DFT results

SrMoF6 (space group I4/m, #87) was studied in DFT-PBEsol, where its electronic density of states near the Fermi level (within about 0.2 eV) equals 0.960 states/eV per atom, its spin polarization near the Fermi level equals 100 %, its Voigt–Reuss–Hill shear modulus equals 17.73 GPa, its polycrystalline Young's modulus (Hill) equals 46.11 GPa, its elastic stiffness constant C11 equals 52.68 GPa and its elastic stiffness constant C12 equals 42.24 GPa.

WGe2 (space group I4/mmm, #139) was studied in BEEF-vdW, where its electronic density of states near the Fermi level (within about 0.2 eV) equals 0.305 states/eV per atom and its Fermi velocity averaged over the Fermi surface equals 4.464 10⁵ m/s.

Within DFT (r2SCAN), Ti4Ta4CrMo (space group P-1) (-3.6% biaxial strain in the (001) plane, other dimensions held) is found to have an electronic density of states near the Fermi level (within about 0.2 eV) of 1.113 states/eV per atom, a strain energy of 54.95 meV atom⁻¹ and a half-trace of the in-plane stress tensor (compression negative) of -15.80 GPa.

ZnVF6 (space group P312, #149) was studied in r2SCAN+rVV10 (remark: doubtful: the run may have ended in a false, metastable or unconverged electronic or spin state), where its electronic density of states near the Fermi level (within about 0.2 eV) equals 0.632 states/eV per atom.

W3Cr (space group Pm-3n, #223) was studied in DFT (LDA) (remark: doubtful), where its electronic density of states near the Fermi level (within about 0.2 eV) equals 0.436 states/eV per atom.

Within rVV10, MoSSe (space group P2_1/m, #11) is found to have an electronic density of states near the Fermi level (within about 0.2 eV) of 0.296 states/eV per atom.

Within r2SCAN+D3(BJ), NaPVO4 (space group I-4, #82) (remark: doubtful: the run may have ended in a false, metastable or unconverged electronic or spin state) is found to have an electronic density of states near the Fermi level (within about 0.2 eV) of 0.723 states/eV per atom and a spin polarization near the Fermi level of 100 %.

Pt5Au (space group P4/mmm, #123) (-1.2% biaxial strain in the (001) plane) was studied in hybrid DFT (HSE06), where its electronic density of states near the Fermi level (within about 0.2 eV) equals 1.032 states/eV per atom and its half-trace of the in-plane stress tensor (compression negative) equals -1.944 GPa.